compound	symmetry	theory	calculated band gap E_g [eV]
MgTi2CSn	P4/mmm	HSE06 hybrid DFT	0.00